MgF2(110), reaction Mg* + F* + Hacnac(g) → Mg(acnac)* + HF(g) (acnac = 4-iminopent-2-en-2-olate) at a top Mg atom (originally bonded to 5 F), 1.58 nm² cell | HSE06-D3(BJ)//r2SCAN+rVV10 (remark: not checked against measurements) | energy change on ligand uptake -0.25 eV
metathesis reaction SnH$_{2}$(CH$_{3}$)$_{2}$ + AlH$_{3}$ → SnH$_{3}$(CH$_{3}$) + AlH$_{2}$(CH$_{3}$) in the gas phase | transition-state theory with Eckart tunneling on PW6B95-D3(BJ)//ωB97X-D3(BJ) (remark: not checked against measurements) | log₁₀ of the rate coefficient in cm³ molecule⁻¹ s⁻¹ at 100 °C in the high-pressure limit -17.7 | log₁₀ of the rate coefficient in cm³ molecule⁻¹ s⁻¹ at 200 °C in the high-pressure limit -16.8 | log₁₀ of the rate coefficient in cm³ molecule⁻¹ s⁻¹ at 300 °C in the high-pressure limit -16.3 | log₁₀ of the rate coefficient in cm³ molecule⁻¹ s⁻¹ at 400 °C in the high-pressure limit -15.8
Zr in place of one N atom 4.3 Å below the TiN(100) surface, Zr relaxes off the site | rev-vdW-DF2 (remark: this method missed its lab check on pure metals) | substitutional formation energy of Zr on the N site relative to bulk Zr and NH$_{3}$(g) − 3/2 H$_{2}$ 11.10 eV
amorphous indium gallium zinc oxide with an atomic ratio of In:Ga:Zn = 1:3:2, O atom (bonded to 3 Ga; 3.63 Å from the defect) at interstitial H (charge -1; as a hydroxyl; nearest metals Ga at 2.4 Å, Zn at 2.5 Å, In at 2.6 Å, Zn at 2.8 Å and Zn at 2.8 Å) | HSE06 on r2SCAN geometries (remark: such values missed their lab check; a learned potential made the glass; metals trap two of the electrons, and in HSE06 such forms are almost never as stable as charge +1) | ¹⁷O NMR quadrupolar coupling parameter C_Q 4.75 MHz